1. FeGa (Cmcm): MACE-MPA-0 (machine-learned potential) (remark: not the ground state; doubtful: it relaxed to a cell whose proportions differ from the given one's by over 8%) lowest optical phonon at the zone centre (negative if imaginary) -49.83 cm⁻¹
2. Mg6CuGa (I4/mmm): OFR2 volume 19 Å³/atom
3. La2NiZn (Fm-3m), same cell size and shape as Y2NiZn: BLYP density of states within about 0.2 eV of the Fermi level 0.928 states/eV per atom, mean Fermi velocity 3.959 10⁵ m/s, largest spin moment on one atom 0.000 μB
4. Ag3Co3Se5S (Cm): r2SCAN meta-GGA formation energy -0.3 eV/atom